Simulation summary

| Crystal | Space group | System | Functional | Theoretical band gap [eV] | measured |
|---|---|---|---|---|---|
| NaSnF2Br | No. 11 | - | r2SCANh | 4.28 | - |
| Ba-Sr-La-Zn compound Ba5SrLa2Zn8 | No. 139 | - | WC | 0.00 | - |
| Mn2GeBr6 | No. 162 | - | DFT-HSE06 | 3.83 | - |
| niobium boride (Nb3B2) | No. 127 | +3% [110] uniaxial strain | OFR2 | 0.00 | unstrained Nb3B2 (P4/mbm): band gap 0 eV (metallic, no gap) |
| calcium strontium titanium oxide (CaSrTi2O6) | No. 121 | at a pressure of 4 GPa | evGW@r2SCAN | 4.70 | - |
| Mg2HgZnSeTe3 | No. 25 | - | MN12-SX | 1.77 | - |
| vanadium nickel arsenide (VNiAs) | No. 62 | +2% [100] uniaxial strain | DFT-HSE06 | 0.00 | - |
| magnesium chromium vanadium telluride (MgCr3VTe8) | No. 160 | - | DFT-r2SCAN | 0.00 | - |
| Rh-Co compound Rh2Co3 | No. 139 | - | OFR2 | 0.00 | - |
| niobium molybdenum carbide (Nb4Mo2C3) | No. 156 | - | SCAN | 0.00 | - |
| Ca-La-Ir-Zn compound CaLaIrZn | No. 38 | - | HSEsol+SOC | 0.00 | - |
| Ru2PdNi3GeSi2 | No. 38 | Amm2 ordering, 33% unlike pairs | DFT-r2SCAN | 0.00 | - |
| BaAg2GeSi | I4mm | - | HSE03 | 0.00 | - |
| Pd2Al3 | P63/mmc | at 6 GPa | DFT-r2SCAN | 0.00 | - |
| yttrium scandium aluminum oxide (Y2ScAlO6) | No. 148 | - | MN15-L | 5.46 | - |
| Nb10Si6C | No. 162 | - | DFT-r2SCAN | 0.00 | - |
| InB2NSb2 | No. 156 | - | LDA+SOC | 0.00 | - |
| MoRu2Ni | P4/mmm | - | DFT-PBEsol | 0.00 | - |
| nickel manganese titanium oxide (NiMn2TiO6) | No. 146 | - | DFT-HSE06 | 2.67 | - |
| copper zinc oxide (Cu2ZnO4) | No. 88 | (001) biaxial strain, ε_∥ = +2.4%, ε_⊥ = 0 | DFT-r2SCAN | 0.77 | - |
| NaLiInGaS4 | No. 82 | - | DFT-PBEsol | 2.46 | - |
| vanadium copper oxide (VCuO2) | No. 194 | in the unit cell of ScCuO2 | PBEsol+DMFT | 1.05 | - |
| Ta4CdC2As | No. 187 | - | DFT (LDA) | 0.00 | - |
| Pt3SnSb2 | Cmcm | - | r2SCAN+rVV10+SOC | 0.00 | - |